Simulation summary

The removal of one surface atom as SiH2(g) on clean (2×2) adatom-reconstructed Si(111) surface, with rest atoms, after uptake of 7.8 H atoms/nm² (1.53 nm² cell) was studied in rev-vdW-DF2//r2SCAN+rVV10 (remark: not checked against measurements; a rebuilt layer, which a real surface needn't reach; an upper bound), where its E_rem, lowest value among the sites found, any ligands sourced from the surface equals 4.37 eV.